Simulation summary

N$_{2}$H$_{4}$/Si(100)-(2×1)-H (one H bonded to each dimer atom), molecular adsorption, coverage 0.85 nm⁻² by rev-vdW-DF2//r2SCAN+rVV10 (remark: not checked against measurements) → adsorption energy (negative if bound) -0.28 eV